{"formula": "cubic K2PbCuCl6", "sg": "Fm-3m", "xc": "MACE-MPA-0 (machine-learned potential)", "V/N [Å³ per atom]": 29}